Simulation summary

Q: What does r2SCAN+U give for Cs4K3Fe2F11 (I4/mmm)?
A: The mass density is 4.04 g/cm³ and the energy above the lowest-energy combination of other phases is 28 meV atom⁻¹.